First-principles data

Crystal & Space group & Method & CBM effective mass [mₑ] \\
\hline
Zn4MnSe5 & #8 & r2SCAN & 0.18 \\
C14H18O10S2 & #2 & r2SCAN+rVV10 & 12.00 \\
Cs2Th(PO4)2 & #141 & r2SCAN & 0.63 \\
MgH2Cl2 & #12 & r2SCAN+rVV10 & 0.48 \\